First-principles data

Within HSE06 on r2SCAN geometries, an O atom (of a hydroxyl; neighbours In at 2.08 Å (which has 4 O), In at 2.15 Å (5 O); H at 0.981 Å; 0.98 Å from the defect) at an O vacancy holding two H (charge +2; as one H on metal and a hydroxyl; the missing O was bonded to 4 In; nearest metals In at 2.3 Å, In at 2.3 Å, In at 2.3 Å, In at 2.6 Å and Ga at 3.6 Å) in low-density amorphous InGaZnO4 (5.53 g/cm³) (remark: such values missed their lab check; a learned potential made the glass; the sign means little, as η is near 1) is found to have a C_Q (e²qQ/h) of ¹⁷O of 6.55 MHz and a quadrupolar asymmetry of 0.79.